Simulation summary

MnNi₂Pt₃ (space group Cmmm, #65); r²SCAN; product of resistivity and electron mean free path along the least favourable axis: 18.2 ×10⁻¹⁶ Ω m²; charge-current spin polarization Pj: 57 %